LaGeNbSe$_{5}$ (P2$_{1}$) by r2SCAN+rVV10 -> V/N 25.5 Å³ per atom
MgSb$_{2}$S$_{4}$ (C2/m) by r2SCAN+rVV10 -> V/N 24.0 Å³ per atom